DFT results

When the splitting of a free FSO3H molecule into neutral OSFO2 and H fragments (parent molecule: fluorosulfonic acid) is calculated with r2SCAN-D4//ωB97X-D3(BJ) (remark: not checked against measurements), the bond dissociation energy at 0 K is 4.26 eV. We ran r2SCAN-D4//ωB97X-D3(BJ) on gas-phase Sn(SiH<sub>3</sub>)<sub>2</sub> fragmentation yielding Sn(SiH<sub>3</sub>) and SiH<sub>3</sub> (remark: not checked against measurements) and found that its bond dissociation energy at 0 K is 2.07 eV. When the gas-phase dissociation nPrCOOH → CH3CH2CHC(O)OH + H (parent molecule: butyric acid) is calculated with r2SCAN-D4//ωB97X-D3(BJ) (remark: not checked against measurements), the bond dissociation energy at 0 K is 3.71 eV. We ran ωB97M-V//ωB97X-D3(BJ) on the gas-phase dissociation RhCl(OH) → RhCl + OH (remark: not checked against measurements) and found that its bond dissociation energy at 0 K is 2.91 eV. When the gas-phase dissociation GeMe(SiH3) → Ge(SiH3) + CH3 is calculated with B2GP-PLYP-D3(BJ)//ωB97X-D3(BJ) (remark: not checked against measurements), the bond dissociation energy at 0 K is 2.61 eV. When the gas-phase dissociation SeH(SMe) → SeH + SMe is calculated with B2GP-PLYP-D3(BJ)//ωB97X-D3(BJ) (remark: not checked against measurements), the bond dissociation energy at 0 K is 2.28 eV. We ran ωB97M-V//ωB97X-D3(BJ) on the gas-phase dissociation NH → N + H (remark: not checked against measurements) and found that its bond dissociation energy at 0 K is 3.46 eV. When the unimolecular decomposition of C<sub>4</sub>H<sub>2</sub>(g) to CHCCC(g) and H(g) (parent molecule: butadiyne) is calculated with B2GP-PLYP-D3(BJ)//ωB97X-D3(BJ) (remark: not checked against measurements), the bond dissociation energy at 0 K is 5.69 eV. When the gas-phase dissociation SiMe2(NEtMe) → SiMe2 + NEtMe is calculated with PBE0-D3(BJ)//ωB97X-D3(BJ) (remark: not checked against measurements), the bond dissociation energy at 0 K is 2.94 eV. When gas-phase CHF<sub>2</sub>CF<sub>2</sub>CH<sub>2</sub>F fragmentation yielding CH<sub>2</sub>FCF<sub>2</sub> and CHF<sub>2</sub> (parent molecule: 1,1,2,2,3-pentafluoropropane) is calculated with PBE0-D3(BJ)//ωB97X-D3(BJ) (remark: not checked against measurements), the bond dissociation energy at 0 K is 3.70 eV. When the gas-phase dissociation Ga(OH) → Ga + OH is calculated with B2GP-PLYP-D3(BJ)//ωB97X-D3(BJ) (remark: not checked against measurements), the bond dissociation energy at 0 K is 4.70 eV. When the gas-phase dissociation BrNO → NO + Br is calculated with CCSD(T)//ωB97X-D3(BJ) (remark: not checked against measurements), the bond dissociation energy at 0 K is 1.09 eV. When the unimolecular decomposition of TeF<sub>6</sub>(g) to TeF<sub>5</sub>(g) and F(g) is calculated with B2GP-PLYP-D3(BJ)//ωB97X-D3(BJ) (remark: not checked against measurements), the bond dissociation energy at 0 K is 4.22 eV. We ran B2GP-PLYP-D3(BJ)//ωB97X-D3(BJ) on the unimolecular decomposition of GeHFCl(g) to GeHF(g) and Cl(g) (remark: not checked against measurements) and found that its bond dissociation energy at 0 K is 2.56 eV. When the gas-phase dissociation SeMe(SH) → Se(SH) + CH3 is calculated with PBE0-D3(BJ)//ωB97X-D3(BJ) (remark: not checked against measurements), the bond dissociation energy at 0 K is 2.34 eV. When the gas-phase dissociation WEtF5 → WF5 + C2H5 is calculated with B2GP-PLYP-D3(BJ)//ωB97X-D3(BJ) (remark: not checked against measurements), the bond dissociation energy at 0 K is 1.98 eV.